DFT results

(0001)-oriented wurtzite Al0.67Sc0.33N between shorted (001)-oriented gold electrodes, 8-cation-layer monodomain film, zigzag-chain ordering of the minority cation, abrupt interfaces, face-centered cubic gold strained to match | HSE06 band edges on the r2SCAN+rVV10 line-up (remark: this method missed its lab check) | electron barrier (interface that the polarization points away from) 2.36 eV | electron barrier (interface that the polarization points toward) 1.75 eV | hole barrier (interface that the polarization points away from) 1.64 eV | hole barrier (interface that the polarization points toward) 2.25 eV
ferroelectric o-phase (Pca21) Hf0.5Zr0.5O2 (001) layer between two grounded O-terminated RuO2 (100) contacts, 8 cation planes thick, ordered alloy, rutile RuO2 strained to fit the film, abrupt single-domain model, polarization counted from cubic fluorite, with 1/2 O added and 1/2 H added for each outermost cation at its top interface, polarized away from the top interface | PBEsol on r2SCAN+rVV10 geometries (remark: the same calculation in HSE06 missed its lab check; sensitive to spin; the film became distorted at an interface) | electron barrier (interface that the polarization points away from) 3.33 eV | electron barrier (interface that the polarization points toward) 1.83 eV | hole barrier (interface that the polarization points away from) 0.71 eV | hole barrier (interface that the polarization points toward) 2.21 eV
shorted thin-film capacitor of wurtzite-structured Al0.86B0.14N(0001) with N-terminated NbN(111) as top and bottom electrodes, 8 cation layers thick, ordered alloy with zigzag minority-cation chains, rock-salt NbN strained to match the film, single domain | RPBE on r2SCAN+rVV10 geometries (remark: the same calculation in HSE06 missed its lab check; an electrode reconstructed; an interface reacted) | electron barrier (interface that the polarization points away from) 3.09 eV | electron barrier (interface that the polarization points toward) 2.15 eV | hole barrier (interface that the polarization points away from) 1.00 eV | hole barrier (interface that the polarization points toward) 1.95 eV
t-PbTiO3(001) (space group P4mm) between Co-terminated CoAl(001) electrodes in short circuit, film of 16 cation layers, bottom termination TiO2, top termination PbO, CsCl-structure CoAl electrodes matched to the film lattice, ideal abrupt interfaces, single-domain, P directed away from the bottom interface | r2SCAN+rVV10 (remark: the same calculation in HSE06 missed its lab check; carriers spilled into the film in r2SCAN+rVV10, so barriers and fields reflect a pinned band edge, not the interface) | electron barrier (interface that the polarization points away from) 0.87 eV | electron barrier (interface that the polarization points toward) -0.20 eV | hole barrier (interface that the polarization points away from) 1.12 eV | hole barrier (interface that the polarization points toward) 2.20 eV
a shorted capacitor of wurtzite Zn0.67Mg0.33O (0001) between B-ended TiB2(0001) electrodes, 8 cation planes thick, ordered alloy with zigzag chains of the rarer cation, AlB2-type TiB2 strained to fit the film, abrupt single-domain model | PBEsol on r2SCAN+rVV10 geometries (remark: the same calculation in HSE06 missed its lab check; the electrode is strained by up to 7.3%; an electrode reconstructed; carriers spilled into the film in r2SCAN+rVV10, so barriers and fields reflect a pinned band edge, not the interface) | electron barrier (interface that the polarization points away from) -1.16 eV | electron barrier (interface that the polarization points toward) 0.92 eV | hole barrier (interface that the polarization points away from) 2.74 eV | hole barrier (interface that the polarization points toward) 0.67 eV
shorted thin-film capacitor of wurtzite-structured Al0.86Sc0.14N(0001) with V-terminated VN(111) as top and bottom electrodes, thickness = 8 cation planes, lower-concentration cation in ordered zigzag chains, misfit strain applied to the rock-salt VN electrodes, abrupt interfaces and a single domain assumed | HSE06 band edges on the r2SCAN+rVV10 line-up (remark: this method missed its lab check) | electron barrier (interface that the polarization points away from) 1.46 eV | electron barrier (interface that the polarization points toward) 2.43 eV | hole barrier (interface that the polarization points away from) 3.41 eV | hole barrier (interface that the polarization points toward) 2.45 eV
(111)-oriented polar orthorhombic HfO2 (space group Pca2_1) between short-circuited (0001)-oriented ruthenium electrodes, 6 cation planes thick, hcp Ru strained to fit the film, abrupt single-domain model, polarization counted from cubic fluorite, with 1/2 F added for each outermost cation at its top interface, polarized away from the top interface | HSE06 band edges on the r2SCAN+rVV10 line-up (remark: this method missed its lab check) | electron barrier (interface that the polarization points away from) 3.01 eV | electron barrier (interface that the polarization points toward) 2.79 eV | hole barrier (interface that the polarization points away from) 3.09 eV | hole barrier (interface that the polarization points toward) 3.32 eV
ferroelectric o-phase (Pca21) Hf0.5Zr0.5O2 (001) layer between two grounded Ta-terminated TaN (111) contacts, 8 cation planes (ordered alloy), rock-salt TaN under strain to fit the film, abrupt single-domain interfaces, polarization taken relative to cubic fluorite, top interface missing 1/2 O per outermost cation, polarized away from the top interface | PBEsol with a finer k-mesh on r2SCAN+rVV10 geometries (remark: the same calculation in HSE06 missed its lab check; an electrode reconstructed) | electron barrier (interface that the polarization points away from) 1.06 eV | electron barrier (interface that the polarization points toward) 1.58 eV | hole barrier (interface that the polarization points away from) 2.99 eV | hole barrier (interface that the polarization points toward) 2.47 eV